DFT results

Crystal  Symmetry  Method  Computed band gap Eg [eV]
K2Al2H2O3  C2/m, monoclinic  HSE06  6.2
fergusonite LuTaO4  C2/c, monoclinic  GW (G0W0 from r2SCAN)  6.3
CeSbTe  Pnma  HSE06  0.0
RbCeCuBr6  P-1, triclinic  r2SCAN+rVV10  0.0